Computed values

| formula | space group | case | functional | remark | result |
|---|---|---|---|---|---|
| silicon (100)-(2×1) with a single chlorine on each dimer atom, after 1.7 Cl per nm² are replaced by fluorine | - | reaction Cl(surface) + HF(g) → F(surface) + HCl(g), 1.18 nm² cell | RPA@PBEsol//r2SCAN+rVV10 | r2SCAN+rVV10 missed its lab check on metals | avg. reaction energy, zero to current coverage -0.14 eV |
| t-Hf0.25Zr0.75O2:Ba (P42/nmc) with 6.25% Ba on the cation sublattice and 3.12% charge-compensating V_O on the O sublattice | - | stress-free, one quasi-random Zr23Hf7Ba2O62 cell | r2SCAN+rVV10 | not checked against measurements; the tetragonal cell is distorted, and is tetragonal only on average | mean electronic dielectric constant 4.94 |
| amorphous SiO2 with 4.1 OH/nm² | - | reaction O-H* + Hf(OtBu)4 → O-Hf(OtBu)3* + tBuOH (Hf(OtBu)4 = tetrakis(tert-butoxo)hafnium) at a full inhibitor layer of acetic acid (bound by AcOH + OH* → C2H3O2* + H2O; 3.4 per nm²), less one molecule per cell,, 1.45 nm² cell, gas at 10 Pa | transition-state theory on ωB97M-V//r2SCAN+rVV10 | not checked against measurements; one patch of a glass that a learned potential made; the separated products may be too high; the slab has a lower form; with estimated vibrations | Ea for desorption of the gaseous product (Arrhenius, 250 °C) 0.62 eV; log10 of the first-order rate constant for desorption of the gaseous product in s⁻¹ at 250 °C 9.5 |
| the reaction N2H4* → 2 NH2* on Rh(111) precovered with 4.0 NH per nm² | - | 1.01 nm² cell | optB88-vdW//rev-vdW-DF2 | the same calculation in rev-vdW-DF2 missed its lab check on clean surfaces' barriers | activation energy from the adsorbed reactant 0.43 eV; activation barrier for the back reaction starting from separately adsorbed products 1.57 eV; ΔETS relative to the clean surface (gas-phase reference for both) 0.40 eV |
| the gas-phase protolysis ScCl3 + CH3OH → Sc(CH3O)Cl2 + HCl | - | - | collision-limit rate theory on r2SCAN-D4//ωB97X-D3(BJ) | the same calculation in ωB97M-V missed its lab check on rates; no saddle was found, and the real rate may be far lower; the pair may be trapped as a complex | log10 of the upper-bound bimolecular rate constant in cm³/(molecule·s) at 100 °C (high-pressure limit) -10.5; log10 of the upper-bound bimolecular rate constant in cm³/(molecule·s) at 200 °C (high-pressure limit) -10.2; log10 of the upper-bound bimolecular rate constant in cm³/(molecule·s) at 300 °C (high-pressure limit) -10.0; log10 of the upper-bound bimolecular rate constant in cm³/(molecule·s) at 400 °C (high-pressure limit) -9.9 |
| wurtzite GaN | P63mc | interstitial F, charge 0, spin 1/2, about Cs symmetry, nucleus: F with 1 Ga at 1.87 Å and 1 N at 2.14 Å, part of the defect, 2.14 Å from the atom with the most spin | DD-PBE0 on HSE06 geometries | this charge is never the stable one | Fermi contact hyperfine constant for ¹⁹F 314 MHz; ¹⁹F dipolar hyperfine coupling T (A∥ = A_iso + 2T) 152 MHz; atomic spin population (Voronoi partitioning) 0.077 electrons |
| wurtzite aluminum nitride | - | complex of an interstitial hydrogen atom and carbon at the nitrogen position, charge -1, spin 1/2, about Cs symmetry, nucleus: Al with 4 N at 1.90 to 1.93 Å and 1 H at 2.10 Å, 2.1 Å from the atom with the most spin, mean of 2 alike | HSE06 hybrid DFT | this charge is never the stable one; the isotropic part lacks core polarization | isotropic ²⁷Al HFCC -12.1 MHz; axial part b of the aluminum-27 hyperfine interaction (A∥ = A_iso + 2b) 3.38 MHz |
| amorphous InGaZnO4 | - | In atom (bonded to 6 O; 3.53 Å from the defect) at an O vacancy (charge 0; the missing O was bonded to 1 In, 1 Ga and 1 Zn; nearest metals In at 1.8 Å, Zn at 1.9 Å, Ga at 2.3 Å, In at 2.9 Å and In at 3.5 Å) | r2SCAN meta-GGA | such values missed their lab check, which had only other elements; a learned potential made the glass | C_Q(¹¹⁵In) 114 MHz; η (EFG) 0.15 |
| Al(N(CH3)2)2 adsorbed on Al-terminated θ-CuAl2(001) precovered with 13.7 O per nm² | - | 1.46 nm² cell | optB88-vdW//rev-vdW-DF2 | the same calculation in rev-vdW-DF2 missed its lab check on clean surfaces; the surface itself rearranges; the layer rearranges into a higher form than its reference, and a lower one may exist; the layer has a lower arrangement that the search missed; may include a further rebuilding of the surface | E_f (vs. Al(s), CH4(g), NH3(g), H2(g)) -1.03 eV; change in E_ads with respect to the pristine surface (positive = less strongly bound) -2.16 eV |
| indium arsenide | F-43m, #216 | CTB on (111), a rotation twin, under 3% tensile strain along the plane's normal, counting the work against that constant stress, repeated every 36 Å | HSE06 on r2SCAN geometries | not checked against measurements; a shift away from the gap comes only from the repetition | calculated band gap reduction -0.006 eV; VBM shift relative to the perfect crystal 0.003 eV; CBM shift relative to the perfect crystal 0.008 eV |
| gas-phase silylation reaction AlCl3 + SiH4 → Al(SiH3)Cl2 + HCl | - | - | r2SCAN-D4//ωB97X-D3(BJ) | not checked against measurements | ΔrH(298 K) 141.7 kJ mol⁻¹ |
| MoH2Cp2 adsorbed on Mo(110) precovered with 11.4 O per nm² | - | 1.75 nm² cell | rev-vdW-DF2 | this method missed its lab check on clean surfaces; an adsorbed state may be short-lived; it may split as it lands; the layer has a lower arrangement that the search missed; it binds differently on the clean surface | change in E_ads with respect to the pristine surface (positive = less strongly bound) 0.99 eV |